Formula; Space group; Method; avg. distance from W to its 8 NNs [angstrom]; avg. distance from Mo to its 8 NNs [angstrom]
NbMo2WTe8; Pm; PBE+D3(BJ); 2.790; 2.793